{"formula": "Ni4MnCr", "sg": "Amm2", "xc": "DFT (r2SCAN)", "remark": "doubtful: it includes the strain energy of another functional's geometry", "CrNi5–CrMn5 mixing energy (Amm2 endmembers as reference) [meV per atom]": -109.3}